Q: What does hybrid DFT (HSE06) give for hexagonal V4PbC2As (space group P-6m2)?
A: The elastic tensor component C33 is 287.8 GPa, the elastic tensor component C44 is 96.87 GPa, the Poisson's ratio (Hill) is 0.280, the longitudinal wave speed cL in a polycrystal is 5.939 km s⁻¹, the S-wave velocity of the polycrystalline material is 3.281 km s⁻¹ and the θD^el is 466.9 K.

Task: estimate the DFT (PBEsol) result for tetragonal Ta2VMo5 (space group I4/mmm).
Answer: elastic tensor component C33 439.1 GPa, elastic tensor component C44 88.01 GPa, Poisson's ratio (Hill) 0.320, longitudinal wave speed cL in a polycrystal 5.739 km s⁻¹, S-wave velocity of the polycrystalline material 2.953 km s⁻¹ and θD^el 394.6 K